Simulation summary

CaLa3NiPd11 (Fmm2) was studied in r2SCAN, where its volume equals 17.9 Å³ per atom.